{"compound": "Zn3Mg3S4Se2", "space_group": "Cm", "system": "neutral Mg antisite on the Se site (next to 1 Mg and 3 Zn), simulation box of 36 atoms", "method": "r2SCAN", "computed widest gap near the Fermi level [eV]": 1.403, "computed gap between filled and empty levels [eV]": 1.403}
{"compound": "Y2CS", "space_group": "R-3m", "system": "neutral vacant S site, simulation box of 28 atoms", "method": "HSE06", "computed widest gap near the Fermi level [eV]": 0.692, "computed gap between filled and empty levels [eV]": 0.043}
{"compound": "strontium orthogermanate", "space_group": "Fddd", "system": "Si replacing Ge, 1 out of 4", "method": "RS-DDH", "computed widest gap near the Fermi level [eV]": 6.652, "computed gap between filled and empty levels [eV]": 6.652}
{"compound": "Ba3As2P", "space_group": "P-62m", "system": "neutral vacant P site, simulation box of 36 atoms", "method": "HSE06", "computed widest gap near the Fermi level [eV]": 0.954, "computed gap between filled and empty levels [eV]": 0.000}
{"compound": "In2S3", "space_group": "R-3c", "system": "As substituting for S, 1 in 18", "method": "HSEsol", "computed widest gap near the Fermi level [eV]": 0.499, "computed gap between filled and empty levels [eV]": 0.499, "net spin moment of the cell [μB]": 1, "largest spin moment on one atom [μB]": 0.323, "experiment": "undoped In2S3 (β, I41/amd): band gap = 2.1 eV (indirect)"}
{"compound": "akimotoite (magnesium metasilicate)", "system": "Hf replacing Mg, 1 out of 14", "method": "HSE06", "computed widest gap near the Fermi level [eV]": 6.489, "computed gap between filled and empty levels [eV]": 1.258, "net spin moment of the cell [μB]": 2, "experiment": "undoped MgSiO3 (enstatite, Pbca): band gap = 8.8 eV (300 K, normal-incidence specular reflectance)"}
{"compound": "ScLaGeO5", "space_group": "C2/c", "system": "S replacing O (site 1 of 3), 10% S doping", "method": "HISS+SOC", "computed widest gap near the Fermi level [eV]": 4.140, "computed gap between filled and empty levels [eV]": 4.140}
{"compound": "MgCdZn2O4", "space_group": "Cmmm", "system": "Cl substituting for O (next to 2 Cd, 2 Mg and 2 Zn), 1 in 16", "method": "HSE06", "computed widest gap near the Fermi level [eV]": 2.057, "computed gap between filled and empty levels [eV]": 0.000}
{"compound": "ReSTe", "space_group": "F-43m", "method": "r2SCAN", "computed widest gap near the Fermi level [eV]": 0.248, "computed gap between filled and empty levels [eV]": 0.248}
{"compound": "Fe2CuInSe4", "space_group": "I-42m", "method": "SOGGA11", "computed widest gap near the Fermi level [eV]": 0.377, "computed gap between filled and empty levels [eV]": 0.000}
{"compound": "Zn3CdMg3O7", "space_group": "Cm", "system": "neutral vacant Mg site (site 1 of 3), simulation box of 28 atoms", "method": "HSE06", "remark": "doubtful", "computed widest gap near the Fermi level [eV]": 0.886}
{"compound": "ilmenite-type ZnGeO3", "space_group": "R-3", "system": "Se substituting for Ge, 1 in 8", "method": "GW (G₀W₀@r2SCAN)", "computed widest gap near the Fermi level [eV]": 3.358, "computed gap between filled and empty levels [eV]": 3.358}
{"compound": "BaP2O4H4", "space_group": "P2/c", "method": "r2SCAN+D3(BJ)", "computed widest gap near the Fermi level [eV]": 5.523, "computed gap between filled and empty levels [eV]": 5.523}
{"compound": "ordered Cd0.125Zn0.875S0.75Se0.25", "space_group": "P3m1", "system": "neutral vacant Zn site (site 4 of 7), simulation box of 48 atoms", "method": "PBEsol", "remark": "doubtful: the moment doesn't fit the electron count, so bands are partly filled on this k-mesh", "computed widest gap near the Fermi level [eV]": 1.173, "computed gap between filled and empty levels [eV]": 0.000}
{"compound": "barium thioaluminate", "space_group": "P4/nbm", "method": "HSE06", "computed widest gap near the Fermi level [eV]": 4.919, "computed gap between filled and empty levels [eV]": 4.919, "experiment": "BaAl2S4 (cubic, Pa-3): band gap = 4.1 eV"}
{"compound": "silver tricyanomethanide", "space_group": "Cm", "method": "rev-vdW-DF2", "remark": "doubtful: it relaxed to a cell whose proportions differ from the given one's by over 8%", "computed widest gap near the Fermi level [eV]": 3.352, "computed gap between filled and empty levels [eV]": 3.352}
{"compound": "calcium sulfate", "space_group": "I4_1/a", "method": "B3LYP", "computed widest gap near the Fermi level [eV]": 8.499, "computed gap between filled and empty levels [eV]": 8.499}
{"compound": "Cd3Zn2S2Se3", "space_group": "R3m", "system": "Te substituting for S (next to 3 Cd and 1 Zn), 25% Te", "method": "B1WC", "computed widest gap near the Fermi level [eV]": 0.503, "computed gap between filled and empty levels [eV]": 0.503}
{"compound": "InSc2N3", "space_group": "C2/c", "method": "r2SCANh", "computed widest gap near the Fermi level [eV]": 2.440, "computed gap between filled and empty levels [eV]": 2.440}
{"compound": "SnHfSi2O8", "space_group": "Cmmm", "system": "neutral Hf antisite on the Sn site, simulation box of 48 atoms", "method": "DD-r2SCANH", "computed widest gap near the Fermi level [eV]": 5.589, "computed gap between filled and empty levels [eV]": 5.589}
{"compound": "lutetium oxybromide", "system": "ultrathin sheet", "method": "PBEsol", "computed widest gap near the Fermi level [eV]": 3.678, "computed gap between filled and empty levels [eV]": 3.678}
{"compound": "In2LaKCl6", "space_group": "R3", "system": "S replacing Cl (site 2 of 2), 1 out of 18", "method": "HSE06", "computed widest gap near the Fermi level [eV]": 2.169, "computed gap between filled and empty levels [eV]": 1.055, "net spin moment of the cell [μB]": 1, "largest spin moment on one atom [μB]": 0.368}
{"compound": "copper(I) dicyanamide", "space_group": "Cmcm", "system": "Ru replacing Cu, 1 out of 6", "method": "DD-RSH-CAM", "computed widest gap near the Fermi level [eV]": 3.159, "computed gap between filled and empty levels [eV]": 3.159, "net spin moment of the cell [μB]": 3, "largest spin moment on one atom [μB]": 2.518}
{"compound": "Cd6MgTe7", "space_group": "Cm", "system": "Ga replacing Cd (site 3 of 3), 1 out of 12", "method": "HSE06", "computed widest gap near the Fermi level [eV]": 1.173, "computed gap between filled and empty levels [eV]": 0.000}